Computed values

According to r2SCAN+rVV10 with HSE06 band edges, a S-on-Ge antisite defect (S(Ge)) in GeSiS3 [P2_1/c] (remark: further charges may be stable) has an E_ZPL (electron capture, initial charge -3) of 1.52 eV, a lattice relaxation energy for electron capture by the -3 charge state of 0.36 eV, a mean phonon energy E_ph for capture of an electron by the -3 charge state of 37 meV, a lower limit of the Huang-Rhys parameter for electron capture at q = -3 of 9.6, a classical barrier for nonradiative electron capture in the -3 charge state of 0.96 eV and a luminescence band maximum for radiative capture of an electron by the defect with charge -3 of 1.17 eV.

According to r2SCAN meta-GGA, a neutral Ti vacancy (V(Ti)) in Ti6GaC4 (titanium gallium carbide) [Cmcm] (Ti-rich chemical potential, lattice site 4c, frac. coords. [0, 0.14, 0.25]) has a ΔE_f of 3.64 eV.

At the r2SCAN+rVV10 level, the (100) face of Cs2MgCl4 (cesium magnesium chloride) [Pnma] (Cs-terminated, with half a plane of Cl and Cs beneath) shows a position of filled surface states above the valence band edge of 0.22 eV and a scalar surface stress ½ Tr f (positive if tensile) of 0.1 N/m.

At the r2SCAN meta-GGA level, a dilute Fe solute in V5Si3 [I4/mcm] (remark: it replaces V; with a chemical potential of -0.82 eV for the replaced atom) shows an E_sol relative to the pure solute element of -0.11 eV.

According to r2SCAN meta-GGA, a neutral S vacancy (V(S)) in ordered Al2CSe0.5S0.5 [I-4] (μ_S at the S-rich limit) has a formation energy before relaxation of 4.76 eV and a change in total magnetic moment of 0.0 μB.

At the r2SCAN+rVV10 with HSE06 band edges level, a N vacancy (V(N)) in C18H15CrNO3 [P-1] (reservoirs: phases into which the host would decompose) shows a formation energy (charge 0, Fermi level at VBM) of 1.46 eV and a formation energy (charge -1, Fermi level at VBM) of 3.82 eV.

At the HSE06 hybrid DFT level, the (10-10) surface of hexagonal WSi2 [P6222] (ending in half a plane of Si over Si, from the bulk band edges) shows an electron affinity of 3.80 eV.

According to r2SCAN meta-GGA, rhombohedral YOF (01-12) [R-3m] (OF-terminated, with Y beneath) has a surface energy σ of 0.85 J/m².